TPSS gives Co5Cu in P2/m, #10 ((010)-plane biaxial strain: -3%) a calculated band gap of 0.00 eV. HSE06+D3 predicts that C20H16 in P-1, #2 has a calculated band gap of 3.82 eV. DSH predicts that C3BrN in P21/m has a calculated band gap of 6.51 eV. rSCAN predicts that NiPtAl2 in P4/mmm, #123 ([100]–[001] shear strain: +4.5%) has a calculated band gap of 0.00 eV.